When tetragonal KBiHf2O6 (space group #99) is calculated with DFT (r2SCAN), the density ρ is 8.162 g cm⁻³, the mean NN distance is 2.144 Å, the a is 5.862 Å and the average of the 5 shortest interatomic distances from the Hf site is 2.067 Å.